{"compound": "ScNbSb", "space_group": "I4/mmm, no. 139", "method": "DFT (r2SCAN)", "interband part of Im ε(ω) at a photon energy of 0.5 eV": 65, "interband part of Im ε(ω) at a photon energy of 0.75 eV": 42, "interband part of Im ε(ω) at a photon energy of 1 eV": 22, "interband part of Im ε(ω) at a photon energy of 1.25 eV": 23, "interband part of Im ε(ω) at a photon energy of 1.5 eV": 23, "interband part of Im ε(ω) at a photon energy of 2 eV": 20}